First-principles data

| compound | symmetry | system | method | remark | result | experiment |
|---|---|---|---|---|---|---|
| rhombohedral MgHg3SeTe3(11-20) | No. 160 | 4.5 Å film | PET-OMAD-S (machine-learned potential) | - | surface energy 0.17 J/m2 | - |
| orthorhombic Sc8In2AlGa | No. 44 | - | MACE-MPA-0 (machine-learned potential) | - | volume 22.2 Å³/atom | - |
| tetragonal RuRh2Co | No. 123 | - | r²SCAN | - | density of states within about 0.4 eV of the Fermi level 0.989 states/eV per atom; spin polarisation near the Fermi level -24.15 %; largest spin moment on one atom 2.186 μB | - |
| monoclinic CrFe2Pd8 | No. 12 | - | rMS-RPBEl | not the ground state | density of states within about 0.4 eV of the Fermi level 0.904 states/eV per atom; spin polarisation near the Fermi level -5.75 %; largest spin moment on one atom 3.398 μB | - |
| tetragonal Sc8Ru2ZnCu | No. 139 | - | r2SCAN-L | doubtful: it includes the strain energy of another functional's geometry | energy of mixing from Sc4RuZn and Sc4RuCu in the P4/mmm structure 5.648 meV/atom | - |
| NiAs-type IrSn | - | Ca_Sn center, 2.78% Ca | r²SCAN | - | density of states within about 0.4 eV of the Fermi level 0.388 states/eV per atom | - |
| La2ScInO6 | P21/c | (010) surface, 11.3 Å film | MACE-MPA-0 (machine-learned potential) | - | surface energy 1.06 J/m2 | - |
| trigonal Sc3Pt2 | No. 164 | - | SevenNet-l3i5 (machine-learned potential) | - | bulk modulus 85 GPa | - |
| Zr2TiSe6 | P-3m1 | neutral Se vacancy (site 3 of 3), 36-atom cell | HSE06+D3(BJ) | - | theoretical widest gap near the Fermi level 0.458 eV; theoretical gap between filled and empty levels 0.000 eV | - |
| monoclinic lutetia(100) | No. 12 | 4.5 Å film | HSE06 | - | mean distance to the nearest neighbour 2.140 Å; distance between the film's outermost nuclei 3.630 Å; shortest distance between two atoms 2.105 Å | - |
| AgFeRh4Al2 | P4/mmm | - | GGA-PBEsol | - | density of states within about 0.4 eV of the Fermi level 0.603 states/eV per atom; spin polarisation near the Fermi level -2.48 %; largest spin moment on one atom 3.193 μB | - |
| Ti2Nb3Ge3 | P63/mcm | - | rMS-RPBEl | - | density of states within about 0.4 eV of the Fermi level 0.863 states/eV per atom | - |
| cubic Ta6AlGe | No. 200 | - | TM | - | density of states within about 0.4 eV of the Fermi level 1.057 states/eV per atom | - |
| orthorhombic V12Al3Sn | No. 47 | neutral Vac_Al center (site 1 of 2), 32-atom cell, from the pure elements | GGA-PBEsol | - | formation energy 3.58 eV | - |
| tetragonal NbAu2Zn3 | No. 123 | neutral N_i center, 24-atom cell | r²SCAN | - | density of states within about 0.4 eV of the Fermi level 0.381 states/eV per atom | - |
| chromium(III) oxychloride | - | sheet | r²SCAN | - | electron affinity 4.97 eV | - |
| CaLa2ZrO6 | R-3 | (10-10) surface, 3.4 Å film | r²SCAN | - | ionization energy 4.65 eV | - |
| triclinic In5Ga3P5Sb3 | No. 1 | Cd_Ga center (site 2 of 3), 1 in 6 | GGA-PBEsol | doubtful | substitution energy 0.87 eV | - |
| Co2PdAl3 | P4/mmm | (110) surface, 7.9 Å film | GAM | - | work function 4.67 eV | - |
| W6Mo | I4/mmm | (101) surface, 9.4 Å film | r²SCAN | - | surface energy 4.17 J/m2 | - |
| hexagonal TaWMoP3 | No. 187 | Nb_Ta center (site 1 of 2), 1 in 6 | r²SCAN | - | density of states within about 0.4 eV of the Fermi level 0.415 states/eV per atom | - |
| Ba5Mg4Ga | - | (110) film, about 9 Å thick ({110} on the underlying cubic axes), with Al for the outermost Ga | r²SCAN | - | density of states within about 0.2 eV of the Fermi level 0.999 states/eV per atom | - |
| monoclinic In2B2PAs3(010) | No. 8 | 7.5 Å film | r²SCAN | - | theoretical smallest direct gap 0.640 eV | - |
| cubic LiVOsPb | No. 216 | - | GGA-PBEsol | - | volume 15.3 Å³/atom | - |
| orthorhombic silicon dioxide | No. 72 | vanadium substitutional on Si (site 2 of 2), 1 in 12 | M05-2X | - | theoretical widest gap near the Fermi level 8.028 eV; theoretical gap between filled and empty levels 8.028 eV; net spin moment of the cell 1 μB; largest spin moment on one atom 0.918 μB | undoped SiO2 (phase not stated): band gap = 9.0 eV (indirect) |
| monoclinic TiHfTaSe6 | No. 8 | sheet, 2 layers | r2SCAN+D3(BJ) | - | density of states within about 0.2 eV of the Fermi level 0.391 states/eV per atom | - |
| monoclinic SbVO4(001) | No. 14 | 5.2 Å film | SevenNet-0 (machine-learned potential) | not the ground state | surface energy 0.81 J/m2 | - |
| Ag2Cu5 | I4/mmm | - | GGA-PBEsol | - | lowest optical phonon at the zone centre (negative if imaginary) 73.75 cm⁻¹ | - |
| tetragonal Cs2MoOCl5(100) | No. 107 | 7.2 Å film | r2SCAN+D3(BJ) | - | largest spin moment on one atom 0.466 μB | - |
| Sr2AgZn | P4/mmm | (110) surface, 5.4 Å film | r²SCAN | - | work function 2.56 eV | - |
| Ba2SrPd9 | C2/m | neutral Sr interstitial, 36-atom cell | GGA-PBEsol | doubtful: it relaxed to a cell whose proportions differ from the given one's by over 8% | density of states within about 0.4 eV of the Fermi level 0.573 states/eV per atom | - |
| rhombohedral IGZO | No. 160 | Mg_In center, 1 in 4 | r²SCAN | - | net spin moment of the cell 1 μB; largest spin moment on one atom 0.097 μB | - |